{"formula": "AsCl6CsPb", "sg": "P312", "xc": "r²SCAN+rVV10", "avg. Bader charge (Cs) [e]": 0.90, "avg. Bader charge (Pb) [e]": 1.34, "avg. Bader charge (As) [e]": 1.38, "avg. Bader charge (Cl) [e]": -0.60}